## NiPbF6 in R-3
DFT-HSE06 results
largest spin moment on one atom: 1.805 μB

## MnCu8 in I4/mmm
PBEsol+DMFT results
remark: not the ground state
largest lasting moment of a d shell in the paramagnet: 3.579 μB
largest instantaneous moment of a d shell: 3.701 μB

## Y2Mn2CoRuGe4 in C222
DFT-r2SCAN results
theoretical band gap: 0.00 eV

## CaScCu2Ga2 in P-3m1
DFT-PBEsol results
volume: 18.0 Å³/atom

## CaMg3Sc2Ag6 in I4mm
r2SCAN+D3(BJ)-ATM results
density of states within about 0.4 eV of the Fermi level: 0.489 states/eV per atom
energy of mixing from Ca2ScAg3 and Mg2ScAg3 in the P4/mmm structure: 12.98 meV/atom

## AuIrS2 in R-3m
DFT (LDA) results
hole mass (harmonic mean over directions): 0.604 m_e

## Ge3S5Se in R3
r2SCAN+SOC results
hole mass (harmonic mean over directions): 0.512 m_e

## Cd5SSe4 in R3m
PET-OMat-S (machine-learned potential) results
volume: 29.1 Å³/atom

## hexagonal barium bromide, +3% uniaxial deformation along [1-100]
DFT-r2SCAN results
static dielectric constant: 11.9

## Hf3MoRu2 in P4/mmm
DFT-PBEsol results
volume: 16.9 Å³/atom

## Ti4Rh3Au5 in C2/m
WC results
density of states within about 0.4 eV of the Fermi level: 1.034 states/eV per atom

## Cu3Al in P4/mmm
DFT-HSE06 results
theoretical band gap: 0.00 eV

## aluminum arsenide (AlAs) in P42/mnm, -2.4% uniaxial deformation along [110]
M11 results
theoretical smallest direct gap: 6.250 eV
experiment: unstrained AlAs (F-43m): smallest direct gap 3.01 eV (300 K)

## GaAl7N4As4 in R3m, lattice fixed to that of GaAl7N4P4
DFT-r2SCAN results
density of states within about 0.4 eV of the Fermi level: 0.090 states/eV per atom

## In3Ga4P6As in R3m, biaxial ε∥ = +1.5%, (0001) plane
DFT-PBEsol results
lowest optical phonon at the zone centre (negative if imaginary): 34.51 cm⁻¹

## RbNaGa2Si2 in P4mm
PET-OMat-S (machine-learned potential) results
volume: 26.0 Å³/atom

## Al3PAsSb in Cm, P = 1.5 GPa
DD-RSH-CAM results
theoretical band gap: 1.44 eV

## Hg3Zn5S5Se3 in P3m1, -2.4% biaxial strain in the (0001) plane
DFT-PBEsol results
volume: 21.8 Å³/atom

## CsRbTe in P4/nmm, -3% biaxial strain in the (001) plane
DFT-HSE06 results
theoretical smallest direct gap: 2.652 eV

## SrAuGa2Sn in Imm2
SevenNet-l3i5 (machine-learned potential) results
volume: 23.9 Å³/atom

## LiYBr4 in C2/m
DFT (LDA) results
remark: doubtful: it includes the strain energy of another functional's geometry
formation energy: -2.06 eV/atom

## Ca2MgO3 in P-3m1
N12 results
lowest optical phonon at the zone centre (negative if imaginary): 158.1 cm⁻¹
mean electronic relative permittivity: 3.581
long-wavelength refractive index (mean over directions): 1.893
birefringence (extraordinary less ordinary index): -0.003

## RbLiPdF6 in P312
DFT-PBEsol results
remark: without LO-TO splitting
highest zone-center phonon: 598 cm-1

## Cu3Co in Pmmm
DFT-r2SCAN results
lowest optical phonon at the zone centre (negative if imaginary): 92.29 cm⁻¹